Simulation summary

## Si-I, Mn_{Si} center, charge -2, spin 5/2, about Td symmetry, nucleus: Si with 4 Si at 2.34 to 2.36 Å, 5.96 Å from the atom with the most spin, mean of 12 alike
DD-PBE0 on HSE06 geometries results
remark: the isotropic part lacks core polarization
isotropic HFCC of ²⁹Si: -3.59 MHz
axial spin-dipolar term b of the ²⁹Si A-tensor (A∥ = a_iso + 2b): -0.34 MHz